Aurivillius-phase SBT [#36], Y_Bi defect, at the chemical-potential limit giving the lowest formation energy, Δμ(Y) = -6.54 eV, Δμ(Bi) = 0 eV (elemental references) by r2SCAN with HSE06 band edges (remark: not checked against measurements) => formation energy with Fermi level at valence band top (charge +4) -2.75 eV, formation energy with Fermi level at valence band top (charge +3) -1.75 eV, formation energy with Fermi level at valence band top (charge 0) 0.59 eV, formation energy with Fermi level in mid gap 0.59 eV
otherwise hydrogen-terminated Si(110) surface, band of the bend of SiH bonded to three Si (4 modes per cell) beside the reacting site before the step AsH3(g) → AsH2* + H* (at two bonded surface atoms (bare Ge and bare Ge)), 1.3 nm² surface cell by rev-vdW-DF2 => harmonic wavenumber (intensity-weighted mean) 603 cm-1
surface dissociation step AlHCl2* + * → AlHCl* + Cl* on Al/Ru-terminated RuAl(110) by RPBE//rev-vdW-DF2 => activation barrier from the adsorbed reactant 0.18 eV, energy of the transition state relative to the gas-phase reactant -1.95 eV
Al2O3 on GaN(0001), Al atom (bonded to 4 O at 1.76 to 1.80 Å; 2.5 Å from the defect's centre; 1.6 Å into the amorphous Al2O3 from the interface at the N face (000-1) of GaN) at an N vacancy (charge +1; 0.9 Å into the GaN from the interface at the N face (000-1) of GaN) in a stack by r2SCAN ΔSCF on HSE06 geometries (remark: atoms' shifts narrowly missed their lab check; one small model of the interface; the glass has partly ordered; the frozen core made Al's shifts 12% off in test molecules) => core-level Al 2p binding-energy shift (relative to the mean line inside the amorphous Al2O3 without the defect) 0.89 eV
beta-gallium(III) oxide, Se_O defect, O site, CN = 3 (Ga), d_avg = 1.91 Å, M = 0 μB (q = +4), 1 μB (q = +3), metastable at q = +4 by r2SCAN + one-dimensional multiphonon theory with HSE06 coupling (remark: it has rearranged away from the named sites; one charge is never the lowest (negative U); an unsure charge correction; from an extrapolated curve; depends on where the coupling is taken; such values missed their lab check badly, and real capture can be far faster) => direct multiphonon capture cross-section at 300 K (electron capture at charge +4) 2.9e-14 cm²
titanium monosilicide [#62], solute Pt atoms, chemical potentials bounded by the elemental phases or spontaneous vacancy formation, competing compounds not considered by r2SCAN (remark: this method missed its lab check; this route is in doubt) => equilibrium activation energy of diffusion by Si vacancies, from its most stable site (Ti-rich) 4.12 eV, equilibrium activation energy of diffusion by Si vacancies, from its most stable site (Si-rich) 5.73 eV
OH* → H* + O* on Co/Si-terminated CoSi2(110) by RPBE//rev-vdW-DF2 => activation barrier from the adsorbed reactant 0.85 eV
O vacancy near the interface of SiO2 on the polar faces of Al0.25Ga0.75N, 5.9 Å into the amorphous SiO2 from interface 1, the metal face, (0001), of Al0.25Ga0.75N against SiO2, total charge 0, reaction: among the atoms of Si-Si + H2, a step that breaks H-H and forms Si-H and Si-H by r2SCAN (remark: one path at one site in one model; may include a change elsewhere in the stack; the reactants have a lower arrangement; not checked against measurements) => reaction energy (final less initial state) -2.89 eV
bare hexagonal La2O3(0001) surface, surface O atom (bonded to O and 4 La; 2.2 Å below the adsorbate-free surface's top heavy atom) beside reacted ClF3 (split into ClF (on La) and 2 × F (on La)), at a coverage of 0.83/nm² by r2SCAN ΔSCF on r2SCAN+rVV10 geometries (remark: its lab check passed, but had no case like this; the substrate's O line converged slowly; other products may be lower) => initial-state part of the O 1s shift (relative to the substrate's own line) 2.65 eV
insertion SiH2Cl2(g) + GeH2(g) → GeH2ClSiH2Cl(g) by PBE0-D3(BJ)//ωB97X-D3(BJ) (remark: the same calculation in ωB97M-V missed its lab check on activation energies) => activation enthalpy at 298 K (from separated reactants, singlet path) -12.7 kJ/mol
nickel monosilicide [#62], vacancy-assisted Sc migration, at a Ni lattice site with a paired Ni vacancy, cell axes ordered b < a < c by r2SCAN => Bader charge of Sc (at the transition state) 1.45 e, magnetic moment of Sc (at the transition state) 0 μB, relaxation volume (at the transition state) 13.2 Å³, shortest Sc-Si distance (at the transition state) 2.51 Å, shortest Sc-Ni distance (at the transition state) 2.65 Å
zincblende boron phosphide, La_B defect, charge state +1, 1 unpaired electron, off-center La, free-carrier scattering neglected, defect concentration 1×10²⁰ cm⁻³ by PBEsol (partly with r2SCAN force constants) + T-matrix and Boltzmann transport (remark: the same calculation in r2SCAN missed its lab check on dopants that give free carriers; leaves out scattering by the defect's spin or reorientation; rough, as its electronic state depends on the k-points; sensitive to a small gap between the defect's levels) => reduction of the lattice thermal conductivity at 300 K 82 %, added thermal resistivity at 300 K 9.0 m K/kW
a free-standing (100) film of 6 cation layers cut from antipolar orthorhombic (Pbca) Hf0.5Zr0.5O2, indexed on a 10.0 × 5.2 × 5.1 Å cell, Hf and Zr in alternate planes, with 2 × (O added as a peroxide) on each face per 27 Å² cell by HSE06 on r2SCAN+rVV10 geometries (remark: this method missed its lab check; the k-mesh can miss a band edge) => ionisation energy (from the bulk band edge, mean of both faces) 10.48 eV
dissociation of adsorbed SiH3N(CH3)2 into adsorbed N(CH3)2 and SiH3 on Si-terminated Mo3Si(110) with 16.3 preadsorbed O atoms per nm², supercell area of 1.35 nm² by harmonic transition-state theory on RPBE//rev-vdW-DF2 (remark: the barrier may be too high, as the path starts above the reactants' lowest state; the surface itself rearranges; counts from the reactant's rearranged layer; the top may be too high, as its layer is in a higher form than the reactant's; the search may have missed a lower arrangement of the layer; may include a further rebuilding of the surface; any barrier to entering the layer is left out; may be too fast, as any rise to the separated fragments isn't counted) => log10 of the reaction probability per collision from the gas (300 °C, if the layer doesn't block it) -23.5
gas-phase ion-pair formation e⁻ + Cu(acac)(NMe3) → Cu(NMe3)⁺ + acac⁻ + e⁻, acac: acetylacetonato by r2SCAN-D4//ωB97X-D3(BJ) (remark: not checked against measurements) => thermochemical threshold energy at 0 K 7.18 eV
Si0.5Ge0.5 grown pseudomorphically on Si(001), Ge atom (bonded to 2 Si at 2.41 Å and 1 Ge at 2.58 Å; 2.1 Å from the defect's centre; 0.6 Å into the Si0.5Ge0.5 from the interface) at a Ge vacancy (charge 0; 2.1 Å into the Si0.5Ge0.5 from the interface) in a stack by r2SCAN ΔSCF on HSE06 geometries (remark: atoms' shifts narrowly missed their lab check; one small model of the interface) => core-level Ge 2p binding-energy shift (relative to the mean line inside the Si0.5Ge0.5 without the defect) -0.23 eV
a CuInP2S6-type monolayer of CuBiP2Se6 in its polar form, the polar form is taken with its dipole pointing up, in an applied vertical field D/ε0, positive upward, atoms held fixed by HSE06 on r2SCAN+rVV10 geometries (remark: not checked against measurements) => out-of-plane electronic polarizability per area over ε0 (slope of the potential step against the field) 5.58 Å
Si on C's site near the interface of SiO2 on the polar faces of 4H-SiC (model 3), 6.4 Å into the 4H-SiC from interface 1, the Si face, (0001), of 4H-SiC against SiO2, at a site bonded to 4 Si by HISS (remark: one site in one model; shallow levels aren't counted) => stable charge with the Fermi level at the VBM of 4H-SiC 1 e, stable charge with the Fermi level at the CBM of 4H-SiC 0.00 e
SiHI3* dissociation to SiHI2* + I* over Si-terminated HfSi(210) (lattice constants b < c < a) by RPBE//rev-vdW-DF2 (remark: not checked against measurements; an adsorbate has partly split) => reaction energy (each species adsorbed separately) -1.04 eV
gallium(III) nitride, Li_Ga–Fe_Ga complex, charge -1, spin 3, about Cs symmetry, nucleus: Ga with 4 N at 1.93 to 1.95 Å, 3.19 Å from the atom with the most spin, mean of 2 alike by r2SCAN on HSE06 geometries (remark: a state with opposed spins is lower; not HSE06's ground state; the isotropic part lacks core polarization; in a test radical the isotropic part was over 25% off the all-electron value) => isotropic ⁶⁹Ga hyperfine coupling a -10.0 MHz, axial ⁶⁹Ga hyperfine coupling b (A∥ = a + 2b) 0.69 MHz
initially bare rutile GeO2(110), after replacing 1.9 O per nm² by 2 Br each, 1.07 nm² cell by HSE06//r2SCAN+rVV10 (remark: sensitive to the slab's thickness) => highest occupied level of the slab's upper half (relative to vacuum) -7.91 eV, lowest unoccupied level of the slab's upper half (relative to vacuum) -4.77 eV
aluminum nitride, Y_Al–Ge_Al complex, charge 0, spin 1/2, about C1 symmetry, nucleus: Ge with 4 N at 1.91 to 1.96 Å, part of the defect and with the most spin by HSE06 (remark: this charge is never the stable one; the sign means little, as η is near 1) => quadrupole coupling eQVzz/h of ⁷³Ge 23.4 MHz, field-gradient asymmetry η 0.95
amorphous In-Ga oxide (In:Ga = 1:2), O atom (bonded to 1 In and 2 Ga at 1.81 to 2.10 Å), defect-free, quenched sample 4 by r2SCAN with semicore states (remark: such values missed their lab check; a learned potential made the glass) => quadrupole coupling C_Q of ¹⁷O 5.85 MHz
Al3Ni [Pnma], added Al atom, having taken the site of one Ni, which it pushed off by r2SCAN => relaxation volume (192-site supercell) 20.2 Å³, distance from the defect atom to the nearest Ni atom 2.42 Å
vapor-phase NH3 addition to CrO2Cl2 producing Cr(NH2O)(OH)Cl2 by PW6B95-D3(BJ)//ωB97X-D3(BJ) (remark: not checked against measurements; spin-contaminated; part of the path wasn't followed, so the barrier may be higher; one step's saddle wasn't found in DFT) => transition-state enthalpy at 298 K (relative to the separated reactants, singlet path, step 1 of 2) 79.6 kJ/mol
the transition state of the gas-phase ligand exchange MoO2(CH3)Cl + Al(CH3)3 → MoO2(CH3)2 + Al(CH3)2Cl, singlet path by ωB97X-D3(BJ) => Al-Cl distance (forming bond) 2.15 Å, Al-Cl Mayer bond order (forming bond) 0.94
adsorbed SiHCl3 on the Ni-terminated δ-phase Ni2Si(100) slab (lattice parameters b < a < c) with a preadsorbed Cl coverage of 5.7 nm⁻², supercell area of 1.05 nm² by rev-vdW-DF2 => net Bader charge on the adsorbate -0.03 e, work function change on adsorption -0.07 eV, highest harmonic wavenumber of the adsorbate 1816 cm-1
first intermediate in the aqueous cleavage of the Si-Si bond of SiHF-Si on an edge of a ten-atom cage cut from silicon and capped with H, as on a (100) face (a cluster model of silicon) by F⁻ with NH4⁺, 3 further explicit waters, etchant at 1 mol/L, its parts already together, associative path; at this point: adduct by B3LYP-D4/C-PCM => Si-Si distance (bond to the leaving group) 2.359 Å
bare (100) surface of MgO, ordered monolayer of the amine C18H39N (R-NH2 → RNH2*, R = octadecyl), 3.25 molecules/nm², 2 per cell by rev-vdW-DF2 (remark: not checked against measurements) => reaction energy per molecule (from the uncoated surface and the gas, negative if favourable) -2.08 eV, reaction energy per area (from the uncoated surface and the gas, negative if favourable) -6.8 eV/nm²
reaction ScCp2Cl* → ScCp2* + Cl* on Sc/Si-terminated ScSi(010) (axes c < a < b) by harmonic transition-state theory on r2SCAN+rVV10//rev-vdW-DF2 (remark: the same calculation in rev-vdW-DF2 missed its lab check on barriers) => log10 of the forward rate constant in s⁻¹ (200 °C) 9.6, log10 of the forward rate constant in s⁻¹ (300 °C) 10.1, log10 of the forward rate constant in s⁻¹ (400 °C) 10.5, log10 of the backward rate constant in s⁻¹ (300 °C, per site at unit coverages) 9.1, log10 of the reaction probability per collision from the gas (300 °C) 0.0
cleavage of Al(CH3)2Cl* into Al(CH3)2* and Cl* on NiAl(110) with Al/Ni termination and 3.0 preadsorbed EtCp per nm², supercell area of 1.64 nm² by harmonic transition-state theory on r2SCAN+rVV10//rev-vdW-DF2 (remark: the same calculation in rev-vdW-DF2 missed its lab check on clean surfaces' barriers; getting through the layer probably has a higher barrier; may be too fast, as any rise to the separated fragments isn't counted) => log10 of the reaction probability per collision from the gas (300 °C, if the layer doesn't block it) -7.1
Zn2SnO4 (P4122) with 3.12% of the Zn atoms replaced by Ce (7.7×10²⁰ cm⁻³), periodically repeated neutral dopants, site with 4 O neighbors, r2SCAN lattice constants of the pristine host, no SOC by TASK on r2SCAN geometries (remark: the same calculation in HSE06 missed its lab check; the relaxation didn't fully converge) => rise of the absorption edge (undoped host with as many electrons in rigid bands) 0.881 eV, optical effective mass (undoped host with as many electrons in rigid bands) 0.416 m_e, unscreened plasma energy (undoped host with as many electrons in rigid bands) 1.60 eV